Calculated properties

Calculations on CCC* dissociation into C2* and C* on the Al-terminated γ-TiAl(110) surface with harmonic transition-state theory on RPBE//rev-vdW-DF2 (remark: the surface itself rearranges; a much lower path may exist) yield a log10 k_fwd (s⁻¹) at 200 °C of -4.7, a log10 k_fwd (s⁻¹) at 300 °C of -1.5, a log10 k_fwd (s⁻¹) at 400 °C of 0.7 and a log10 of the site-normalized backward rate constant in s⁻¹ at unit coverages, 300 °C of 2.7.
Calculations on the C–H scission step C5H5(a) → cyclo[CCHCHCHCH](a) + H(a) on the HfN(100) slab with Hf/N termination with harmonic transition-state theory on optB88-vdW//rev-vdW-DF2 (remark: the same calculation in rev-vdW-DF2 missed its lab check on barriers; the program warned about an electronic state) yield a log10 k_fwd (s⁻¹) at 200 °C of -3.1, a log10 k_fwd (s⁻¹) at 300 °C of -0.5, a log10 k_fwd (s⁻¹) at 400 °C of 1.4 and a log10 of the site-normalized backward rate constant in s⁻¹ at unit coverages, 300 °C of 0.7.
Calculations on *CH2CHCHCH2O → *CH2CHCHCH2 + *O over Ru(10-15) with harmonic transition-state theory on optB88-vdW//rev-vdW-DF2 (remark: the same calculation in rev-vdW-DF2 missed its lab check on barriers) yield a log10 k_fwd (s⁻¹) at 200 °C of 5.4, a log10 k_fwd (s⁻¹) at 300 °C of 6.8, a log10 k_fwd (s⁻¹) at 400 °C of 7.9 and a log10 of the site-normalized backward rate constant in s⁻¹ at unit coverages, 300 °C of -4.1.
With harmonic transition-state theory on optB88-vdW//rev-vdW-DF2, we obtain for SiF2I2* decomposition to SiFI2* + F* on the Si termination of C49-TiSi2(021) in the a < c < b cell setting (remark: the same calculation in rev-vdW-DF2 missed its lab check on barriers; the path may rise further; only an estimate, as no saddle converged) a log10 k_fwd (s⁻¹) at 200 °C of 6.1, a log10 k_fwd (s⁻¹) at 300 °C of 7.2, a log10 k_fwd (s⁻¹) at 400 °C of 8.0, a log10 of the site-normalized backward rate constant in s⁻¹ at unit coverages, 300 °C of 2.0 and a log10 of the reaction probability per gas-surface collision at 300 °C of -5.5.
Calculations on dissociation of adsorbed N2H4 into 2 adsorbed NH2 on Cu(111) with harmonic transition-state theory on r2SCAN+rVV10//rev-vdW-DF2 (remark: the same calculation in rev-vdW-DF2 missed its lab check on barriers) yield a log10 k_fwd (s⁻¹) at 200 °C of 6.3, a log10 k_fwd (s⁻¹) at 300 °C of 7.5, a log10 k_fwd (s⁻¹) at 400 °C of 8.3, a log10 of the site-normalized backward rate constant in s⁻¹ at unit coverages, 300 °C of -3.3 and a log10 of the reaction probability per gas-surface collision at 300 °C of -0.4.
Calculations on the loss of one H atom from adsorbed SiH4 to the Ni/Si-terminated NiSi(111) surface, leaving SiH3* and H* with harmonic transition-state theory on rev-vdW-DF2 (remark: this method missed its lab check on barriers; the saddle is mainly another motion than the bond's breaking) yield a log10 k_fwd (s⁻¹) at 200 °C of 9.3, a log10 k_fwd (s⁻¹) at 300 °C of 9.7, a log10 k_fwd (s⁻¹) at 400 °C of 9.9, a log10 of the site-normalized backward rate constant in s⁻¹ at unit coverages, 300 °C of 0.3 and a log10 of the reaction probability per gas-surface collision at 300 °C of -1.9.
Calculations on the reaction H2O2* → 2 OH* on Ir(111) with harmonic transition-state theory on r2SCAN+rVV10//rev-vdW-DF2 (remark: the same calculation in rev-vdW-DF2 missed its lab check on barriers) yield a log10 k_fwd (s⁻¹) at 200 °C of 11.8, a log10 k_fwd (s⁻¹) at 300 °C of 12.0, a log10 k_fwd (s⁻¹) at 400 °C of 12.1, a log10 of the site-normalized backward rate constant in s⁻¹ at unit coverages, 300 °C of -9.5 and a log10 of the reaction probability per gas-surface collision at 300 °C of 0.0.
With harmonic transition-state theory on optB88-vdW//rev-vdW-DF2, we obtain for the surface step CH2C(O)CHC(C)O* + O* → CHC(O)CHC(C)O* + OH* on the (111) face of molybdenum (remark: the same calculation in rev-vdW-DF2 missed its lab check on barriers) a log10 of the forward rate coefficient in s⁻¹ per surface site at 200 °C, for unit coverages of the reactants of -1.2, a log10 of the forward rate coefficient in s⁻¹ per surface site at 300 °C, for unit coverages of the reactants of 1.3, a log10 of the forward rate coefficient in s⁻¹ per surface site at 400 °C, for unit coverages of the reactants of 3.1 and a log10 of the site-normalized backward rate constant in s⁻¹ at unit coverages, 300 °C of 7.0.
Calculations on the reaction TiBr2* → TiBr* + Br* on Al-terminated Al3Ti(110) with harmonic transition-state theory on r2SCAN+rVV10//rev-vdW-DF2 (remark: the same calculation in rev-vdW-DF2 missed its lab check on barriers; the program warned about an electronic state) yield a log10 k_fwd (s⁻¹) at 200 °C of 5.3, a log10 k_fwd (s⁻¹) at 300 °C of 6.5, a log10 k_fwd (s⁻¹) at 400 °C of 7.4 and a log10 of the site-normalized backward rate constant in s⁻¹ at unit coverages, 300 °C of 11.2.
Calculations on the reaction Mo(HCl)(NH2)Cl2* → Mo(NH2)Cl2* + HCl* on Mo/N-terminated β-Mo2N(001) with harmonic transition-state theory on optB88-vdW//rev-vdW-DF2 (remark: the same calculation in rev-vdW-DF2 missed its lab check on barriers; the barrier may be far too high, as the path may not begin at the reactant's lowest pose; further bonds break past the saddle) yield a log10 k_fwd (s⁻¹) at 200 °C of 6.6, a log10 k_fwd (s⁻¹) at 300 °C of 7.6, a log10 k_fwd (s⁻¹) at 400 °C of 8.4 and a log10 of the site-normalized backward rate constant in s⁻¹ at unit coverages, 300 °C of 7.6.
Calculations on the surface step CH2CHCH2* + O* → CH2CHCH* + OH* on the (111) face of rhodium with harmonic transition-state theory on r2SCAN+rVV10//rev-vdW-DF2 (remark: the same calculation in rev-vdW-DF2 missed its lab check on barriers; the slab's lower magnetic state isn't used) yield a log10 of the forward rate coefficient in s⁻¹ per surface site at 200 °C, for unit coverages of the reactants of -1.8, a log10 of the forward rate coefficient in s⁻¹ per surface site at 300 °C, for unit coverages of the reactants of 0.7, a log10 of the forward rate coefficient in s⁻¹ per surface site at 400 °C, for unit coverages of the reactants of 2.6 and a log10 of the site-normalized backward rate constant in s⁻¹ at unit coverages, 300 °C of 2.9.
Calculations on the reaction Al(N(CH3)2)Cl* → AlCl* + N(CH3)2* on Al/Sc-terminated Al3Sc(111) with harmonic transition-state theory on rev-vdW-DF2 (remark: this method missed its lab check on barriers) yield a log10 k_fwd (s⁻¹) at 200 °C of 6.3, a log10 k_fwd (s⁻¹) at 300 °C of 7.6, a log10 k_fwd (s⁻¹) at 400 °C of 8.4 and a log10 of the site-normalized backward rate constant in s⁻¹ at unit coverages, 300 °C of 10.5.
Calculations on the conversion of the SiI3OC(CH3)(CHC(CH3)(O)) adsorbate to acetylacetonate and SiI3 adspecies at the Si-terminated (011) face of PtSi (Miller indices for a unit cell with b < a < c) (acac: acetylacetonate) with harmonic transition-state theory on optB88-vdW//rev-vdW-DF2 (remark: the same calculation in rev-vdW-DF2 missed its lab check on barriers; a lower, chelated state may have been missed; only an estimate, as no saddle converged) yield a log10 k_fwd (s⁻¹) at 200 °C of 1.8, a log10 k_fwd (s⁻¹) at 300 °C of 3.9 and a log10 k_fwd (s⁻¹) at 400 °C of 5.4.
Calculations on CH3CH2CH2* dissociation to CH3CH2CH* + H* over the hexagonal MoSi2(10-11) surface with Si termination with harmonic transition-state theory on r2SCAN+rVV10//rev-vdW-DF2 (remark: the same calculation in rev-vdW-DF2 missed its lab check on barriers) yield a log10 k_fwd (s⁻¹) at 200 °C of 5.3, a log10 k_fwd (s⁻¹) at 300 °C of 6.5, a log10 k_fwd (s⁻¹) at 400 °C of 7.4 and a log10 of the site-normalized backward rate constant in s⁻¹ at unit coverages, 300 °C of 4.5.
With harmonic transition-state theory on RPBE//rev-vdW-DF2, we obtain for the reaction CH3NC* → CH2NC* + H* on Ru/Si-terminated CsCl-type RuSi(110) a log10 k_fwd (s⁻¹) at 200 °C of -8.4, a log10 k_fwd (s⁻¹) at 300 °C of -5.2, a log10 k_fwd (s⁻¹) at 400 °C of -2.9 and a log10 of the site-normalized backward rate constant in s⁻¹ at unit coverages, 300 °C of 7.0.
Calculations on the reaction Nb(N(CH3)2)* + H* → Nb* + HN(CH3)2* on Si-terminated NbSi2(10-12) with harmonic transition-state theory on rev-vdW-DF2 (remark: this method missed its lab check on barriers) yield a log10 of the forward rate coefficient in s⁻¹ per surface site at 200 °C, for unit coverages of the reactants of -6.5, a log10 of the forward rate coefficient in s⁻¹ per surface site at 300 °C, for unit coverages of the reactants of -3.2 and a log10 of the forward rate coefficient in s⁻¹ per surface site at 400 °C, for unit coverages of the reactants of -0.8.